| Crystal | System | Functional | Remark | Log10 of the uptake rate on Ru(0001) over that on SiO2 (250 °C) | Log10 of the uptake rate on Ru(0001) over that on SiO2 (350 °C) |
|---|---|---|---|---|---|
| bare Ru(0001) vs. a-SiO2 (4.1 OH/nm²) | initial uptake of (2,4-dimethylpentadienyl)(ethylcyclopentadienyl)ruthenium after the inhibitor trimethoxy(propyl)silane (100 Pa; a full layer wherever it stays), gas-phase precursor at a pressure of 10 Pa | transition-state theory on optB88-vdW//r2SCAN+rVV10 (no better than guessing on published processes) | r2SCAN+rVV10 missed its lab check on sticking probabilities; first steps on ideal surfaces, not a film's selectivity; one patch of a glass that a learned potential made; the slab has a lower form; this approach missed its lab check on selectivity; uptake on Ru(0001) may be too high; uptake on SiO2 is rough | 21.9 | 18.5 |